DFT results

Within vdW-DF2, S atom adsorbed on the clean Rh(111) surface (adsorbate loading of 1.01 per nm²) is found to have a shortest bond from adsorbate S to surface Rh of 2.31 Å.